{"compound": "Ge3Si3N8", "space_group": "No. 5", "system": "Al dopant on a Si site (site 2 of 2), 1 in 6", "method": "r2SCAN+D3(BJ)", "net spin magnetic moment per cell [μB]": 1, "maximum atom-resolved spin moment [μB]": 0.076}
{"compound": "NiFe", "space_group": "No. 69", "system": "neutral Ni vacancy defect (next to 7 Fe and 5 Ni), 32-atom cell", "method": "DFT (PBEsol)", "D(E) averaged from about 0.4 eV below to about 0.4 eV above E_F [states/eV per atom]": 0.992, "spin polarization P close to the Fermi level [%]": -33.22, "net spin magnetic moment per cell [μB]": 50.02, "maximum atom-resolved spin moment [μB]": 2.693}
{"compound": "zinc-blende BP", "space_group": "F-43m", "system": "(110) surface, 14.4 Å film", "method": "revPBE", "valence band maximum below the vacuum level [eV]": 5.43}
{"compound": "Sb4S3Te3", "system": "neutral Sb antisite on the S site (6-fold site) in a sheet, 20-atom cell", "method": "r2SCAN+D3(BJ)", "work function [eV]": 5.27}
{"compound": "TiHfCN", "space_group": "P4/mmm", "system": "(110) surface, 6.7 Å film", "method": "DFT (PBE)", "work function [eV]": 3.04}
{"compound": "AlInN2", "space_group": "No. 26", "method": "DFT (PBEsol)", "E_mix (ref. AlN and InN, both P63mc) [meV per atom]": 34.17}
{"compound": "alpha-Fe", "system": "substitutional Ag atom, 1 in 32", "method": "DFT (LDA)", "remark": "doubtful", "net spin magnetic moment per cell [μB]": 68.03}
{"compound": "In3P2As(010) surface", "space_group": "No. 44", "system": "12.6 Å film", "method": "DFT (r2SCAN)", "surface energy γ [J/m^2]": 0.71}
{"compound": "CuAu-ordered InGaP2", "space_group": "P-4m2", "method": "PET-MAD-S 1.6+D3(BJ) (machine-learned potential)", "E_mix (ref. InP and GaP, both F-43m) [meV per atom]": 26.49}
{"compound": "Mg2ZnO3", "space_group": "No. 2", "system": "neutral Mg vacancy defect (site 1 of 2), 24-atom cell", "method": "WC", "remark": "doubtful: the moment doesn't fit the electron count, so bands are partly filled on this k-mesh", "net spin magnetic moment per cell [μB]": 1.737, "maximum atom-resolved spin moment [μB]": 0.174}
{"compound": "CdAl2SnO6", "space_group": "P-3m1", "method": "rev-vdW-DF2", "calculated energy of the lowest unoccupied state relative to the highest occupied state [eV]": 0.000}
{"compound": "Ge2BiSb3Se8", "space_group": "No. 8", "method": "optB88-vdW", "remark": "doubtful: it includes the strain energy of another functional's geometry", "formation energy [eV per atom]": -0.19}
{"compound": "Ag3In", "space_group": "C2/m", "system": "Pb substituting for In, 16.7% Pb", "method": "DFT (r2SCAN)", "lattice parameter a [Å]": 12.51, "b lattice parameter [Å]": 3.094, "lattice constant c [Å]": 10.02, "⟨d_NN⟩ (dopant site, 12-fold coordination) [Å]": 3.119, "relative variation of the volume per atom [%]": 1.582}
{"compound": "TaWMoP3", "space_group": "Amm2", "method": "DFT (LDA)", "D(E) averaged from about 0.4 eV below to about 0.4 eV above E_F [states/eV per atom]": 0.401}
{"compound": "wurtzite AlN", "space_group": "P63mc", "system": "(10-10) surface, 10.8 Å film", "measured": "AlN (P63mc): ionisation energy = 9.5 eV (air-exposed epitaxial film, unchanged after sputter and anneal, synchrotron ARUPS)", "method": "DFT (PBEsol)", "valence band maximum below the vacuum level [eV]": 5.72}
{"compound": "Ni2ZnGe", "space_group": "No. 225", "system": "neutral Ni vacancy defect, 32-atom cell, from the pure elements", "method": "DFT (PBEsol)", "defect formation energy [eV]": 0.34}